Calculated properties

According to r2SCAN meta-GGA, orthorhombic Hf1 Ni2 Si1 [Pmma] has a DOS within ~0.2 eV of EF of 0.494 states/eV per atom.
According to HLE16, In_Pb in orthorhombic Hf2 O6 Pb1 Sr1 [Amm2] (1 in 4) (remark: doubtful) has a calculated largest Eg near the Fermi energy of 1.932 eV.
At the HSE06 hybrid DFT level, the (100) orthorhombic Cd4 Pb1 Te5 surface [Imm2] (6.9 Å film) shows a calculated direct gap Eg,dir of 1.868 eV.
At the PBEsol+SOC level, monoclinic Al1 Ca6 Mg5 [C2/m] shows a DOS within ~0.4 eV of EF of 0.746 states/eV per atom.
At the HSE06 hybrid DFT level, monoclinic C2 Ge1 Si3 [Cm] shows a DOS within ~0.2 eV of EF of 0.130 states/eV per atom.
At the HSE06 hybrid DFT level, Ga_Ge in tetragonal Cd2 Ge2 Sr1 [I4/mmm] (1 in 10) shows a DOS within ~0.4 eV of EF of 0.255 states/eV per atom.
At the r2SCAN meta-GGA level, the (110) tetragonal Cd2 Se1 Te1 surface [I-42d] (6.7 Å film) shows a γ_surf of 0.33 J/m^2.
At the WC level, orthorhombic Cu2 Li3 Ni7 [Pmm2] shows a net spin moment of 0.21 μB per atom.